HSE06+rVV10 on r²SCAN+rVV10 geometries predicts that single V adatom on a free-standing pristine 1H-WSe2 monolayer (remark: not checked against measurements; the top is a crossing of two electronic states; assumes that the spin changes freely; a lower state that displaces an atom of the sheet isn't counted) has a penetration barrier through the sheet from the most stable site of 1.56 eV. HISS gives O-vacancy defect in a-In-Ga-Zn-O of metal composition In:Ga:Zn = 2:3:1 (atomic) (realization no. 5 of the 174-atom cell, electron chemical potential at the CBM, atomic reference ½O2) (remark: a learned potential made the glass; not checked against measurements) a formation energy of the most favorable site in the +2 charge state of 2.97 eV and a formation energy of the most favorable site in the 0 charge state of 3.15 eV. optB88-vdW//r²SCAN+rVV10 gives an inhibitor layer of aniline (bound by aniline → C6H6N* + H*, opening a bond of the surface) on Si(100)-(2×1) with one Si–NH2 and one Si–H per dimer and all Si–NH2 sites along the same edge of the row (1.18 nm² surface unit cell) (remark: r2SCAN+rVV10 missed its lab check on layers' densities and losses; this layer may not form) a ΔE per molecule added, θ = 0 → 0.8 nm⁻² of -0.85 eV, a ΔE per molecule added, θ = 0.8 → 1.7 nm⁻² of -1.02 eV, a ΔE per molecule added, θ = 1.7 → 2.5 nm⁻² of -0.73 eV and a ΔE per molecule added, θ = 2.5 → 3.4 nm⁻² of -0.07 eV. ωB97M-V//ωB97X-D3(BJ) gives the gas-phase reaction WCl5 + SiH(OSiH3)3 → W(Si(OSiH3)3)Cl4 + HCl (second reactant: a molecular model of a hydride; surface modeled: silica) (remark: not checked against measurements; another of the model's groups binds in the highest saddle, which may lie too low; strong spin-orbit coupling is left out) an activation enthalpy ΔH‡ at 298 K for the doublet pathway from isolated reactants of 88.9 kJ mol⁻¹. r²SCAN+rVV10 gives the clean Al(111) surface after uptake of 4.8 O atoms/nm² (surface unit cell of 0.83 nm²) an average net Bader charge of O adatoms in fcc hollows, each bound to 3 Al of -1.82 e and a mean O–Al bond distance for O adsorbed in an fcc hollow and coordinated to 3 Al of 1.822 angstrom. r2SCAN meta-GGA gives wurtzite AlN with Zn on 8.33% of the cation sites and Ti on 8.33% of the cation sites ((0001) film at 0% biaxial strain, one quasi-random Al40Zn4Ti4N48 cell, single domain) (remark: not checked against measurements) a piezoelectric stress coefficient e33 of 1.67 C/m², a piezoelectric stress coefficient e31 of -0.56 C/m², a piezoelectric stress coefficient e15 of -0.25 C/m² and a piezoelectric modulus e31,f of a laterally clamped film of -1.14 C/m². a mean-field microkinetic model on RPBE//rev-vdW-DF2 (worse than guessing on published processes) predicts that AB-type thermal ALD of Mo on Mo(110) (A = MoH2(EtCp)2, B = HCHO) (doses: 10 Pa for 2 s then 100 Pa for 10 s, with 5 s purges) (remark: this model missed its lab check; the precursor already loosens a ligand as it lands; the model has no sink for the precursor's carbon, so any that stays limits growth; saturation is unsure, as dense layers rebuild the surface; no growth of Mo, with solid C favoured; that may be false, as this functional puts deposition too far uphill; the precursor alone deposits more if its residues can form a compound) has a net Mo gain per ALD cycle at a substrate temperature of 300 °C of 0.00 atoms/nm² and a net Mo gain per ALD cycle at a substrate temperature of 400 °C of 0.00 atoms/nm². scalar-relativistic r²SCAN gives a pair of neutral Tc and La atoms in vacuum (spin-polarized (unrestricted), lowest state found) a ⟨S²⟩ at 0.35 Å of 0.00, a ⟨S²⟩ at 0.4 Å of 0.00, a ⟨S²⟩ at 0.45 Å of 0.00, a ⟨S²⟩ at 0.5 Å of 0.00, a ⟨S²⟩ at 0.6 Å of 12 and a ⟨S²⟩ at 0.7 Å of 1.01. rev-vdW-DF2//r²SCAN+rVV10 predicts that the reaction MoF6 → MoF5* + F* on OH-terminated amorphous TiO2 (4.1 OH nm⁻²) (1.46 nm² surface unit cell) (remark: not checked against measurements; one patch of a glass that a learned potential made) has an E(adsorbed products) − E(separated reactants), with the surface annealed of -1.00 eV. PBEsol on r²SCAN+rVV10 geometries gives TiO2:Al,Ta (rutile, 1 Al_Ti + 1 Ta_Ti in 8 f.u.) (pseudomorphic (110) film on MoO2, lowest-energy arrangement identified, monoclinic Cm, parent rutile axes, a ≤ b) (remark: not checked against measurements; for one orientation of the dopants) an a-axis Born effective charge averaged over the Ti atoms of 5.42 e, a mean Born effective charge Z*_bb of Ti of 5.42 e, a mean Born effective charge Z*_cc of Ti of 6.84 e, an a-axis Born effective charge averaged over the Al atoms of 3.37 e, a mean Born effective charge Z*_bb of Al of 3.37 e and a mean Born effective charge Z*_cc of Al of 4.09 e. ωB97M-V/SMD//B3LYP-D4 predicts that the etch reaction of Si(SiH3)2(OH)-SiH3 with NH4⁺/F⁻ (silicon cluster model, Si-Si bond breaking, aqueous) (extra explicit H2O: 3, etchant: 1 mol/L, preassociated, mechanism: associative) (remark: this method missed its lab check) has a Gibbs free energy barrier at 25 °C (largest rise from the reactants or any preceding minimum) of 63.7 kJ mol⁻¹ and a lg(k/s⁻¹) per bond from Eyring theory at 25 °C and c(preassociated etchant) = 1 mol/L of 1.6. rev-vdW-DF2 predicts that the reaction SiCl4* → SiCl3* + Cl* on Si-terminated tetragonal MoSi2(112) precovered with 3.2 CH per nm² (1.24 nm² surface supercell) (remark: not checked against measurements) has a Δ_rE for separately adsorbed species of -1.83 eV. LAK + Boltzmann transport with a constant mean free path predicts that platinum digermanide in Pnnm, no. 58 (geometry optimized at the r²SCAN level, axis convention c < a < b) (remark: not checked against measurements) has an orbital magnetoresistance with the field perpendicular to the current (three-axis average, field × mean free path = 100 T nm) of 1.8 %, an orbital magnetoresistance with the field perpendicular to the current (three-axis average, field × mean free path = 1000 T nm) of 56 %, a longitudinal orbital magnetoresistance Δρ/ρ at Bℓ = 100 T nm, averaged over three axes of 0.65 % and a longitudinal orbital magnetoresistance Δρ/ρ at Bℓ = 1000 T nm, averaged over three axes of 16 %. r²SCAN+rVV10 gives Ru(EtCp)2 adsorbed on a free monolayer of MoS2 (0.72 intact molecules per nm²) an adsorbate charge state from Bader charge analysis (net charge, electron gain negative) of 0.00 e and a vacuum level shift ΔE_vac due to adsorption of -0.09 eV. DD-PBE0 gives interstitial H in a non-crystalline In-Ga-Zn mixed oxide (In:Ga:Zn = 5:1:3 by moles of metal) (realization no. 5 of the 168-atom cell, electron chemical potential at the CBM, atomic reference ½H2) (remark: a learned potential made the glass; the activation energy is too high, to judge by measurements) a formation energy of the most stable site plus percolation barrier for migration, charge +1 of 0.34 eV. rev-vdW-DF2//r²SCAN+rVV10 predicts that the reaction Mo(CO)6 → Mo(CO)5* + CO at a full inhibitor layer of butanoic acid (bound by nPrCOOH + NH2* → C4H7O2* + NH3; 4.3 per nm²), less one molecule per cell, on a-Si3N4 with 4.3 NH2/nm² and 4.3 NH/nm² (1.16 nm² surface unit cell) (remark: not checked against measurements; its edge-sharing tetrahedra may be unusually reactive; one patch of a glass that a learned potential made; the separated products may be too high; the slab has a lower form) has a reaction energy from the separated reactants to the separated products of 1.11 eV. LDA on r²SCAN+rVV10 geometries gives a substrate-free Hf0.5Zr0.5O2 film 2 cation layers thick, cut parallel to the (010) plane of the non-polar Pbcn crystal (Miller indices referred to a 4.9 × 5.7 × 5.2 Å cell, alternating Hf and Zr planes, clean surface) (remark: not checked against measurements; it may have no barrier to the lower form; only metastable) a surface energy per unit area (mean of both faces) of 2.53 J m⁻², a relative energy with the bulk monoclinic (P21/c) phase set to zero of 2228.8 meV per cation and an absolute vacuum-level difference between the two surfaces of 0.29 eV. r²SCAN+rVV10//rev-vdW-DF2 predicts that the conversion of adsorbed WOCl4 and adsorbed zinc into adsorbed WOCl3 and adsorbed ZnCl on W(110) (remark: this method puts whole depositions too far uphill) has a Δ_rE for separately adsorbed species of -0.69 eV. r2SCAN meta-GGA predicts that a Ga atom (bonded to 4 O; to 5 O without the defect; 2.81 Å from the defect) at interstitial H (charge -1; as H on metal; nearest metals Ga at 1.5 Å, Zn at 2.7 Å, Ga at 2.8 Å, Ga at 3.0 Å and In at 3.0 Å) in low-density amorphous InGaZnO4 (5.24 g/cm³) (remark: such values missed their lab check; a learned potential made the glass; usually not the lowest form at this charge) has a ⁷¹Ga NMR quadrupolar coupling parameter C_Q of 22.8 MHz and a quadrupole asymmetry parameter η of 0.55. ωB97M-V//r²SCAN+rVV10 gives pinacolborane adsorbed on methylated amorphous SiO2 with 2.8 × 10¹⁴ Si-CH3/cm² and 1.4 × 10¹⁴ OH/cm² (SiOCH model) (1.45 nm² surface unit cell) (remark: not checked against measurements; one patch of a glass that a learned potential made; the slab may have a lower form) an E_ads of the molecule (negative = bound) of -0.83 eV. HSE06 hybrid DFT gives the fluorine-on-oxygen substitutional defect in Ga2O3 (amorphous) (O site with Ga nearest neighbors at 1.86, 1.94, 2.05 and 2.08 Å before doping, E_C − E_F = 0, energies referred to ½F2 and ½O2) (remark: a learned potential made the glass; not checked against measurements; one site in one model; the ion has left its site, so it's more like an interstitial near a neutral vacancy) a formation energy in charge state -1 of 0.42 eV. rev-vdW-DF2 predicts that the reaction AlH3(N(CH3)3)* → AlH3* + N(CH3)3* on Al-terminated θ-CuAl2(001) precovered with 1.1 acac per nm² (1.83 nm² cell, acac: acetylacetonate) (remark: this method missed its lab check on clean surfaces' barriers; only an estimate, as no saddle converged; the clean surface's cell may differ in width) has a difference in gas-referenced transition-state energy between the covered and clean surfaces (covered − clean) of 0.27 eV. HSE06 hybrid DFT predicts that AlN (wurtzite), Ca content 16.7% and Ti content 16.7% of cation sites (relaxed lattice parameters and positions (zero stress), one Al32Ca8Ti8N48 SQS, no configurational averaging) (remark: this method missed its lab check) has a computed E_gap (counting any defect levels) of 2.60 eV. DFT (PBEsol) gives LaOs2Si2 in I4/mmm, no. 139 (remark: not checked against measurements) an aa component of the squared intraband plasma frequency, (ħω_p,aa)² of 13.0 eV² and a cc component of the squared intraband plasma frequency, (ħω_p,cc)² of 31.4 eV².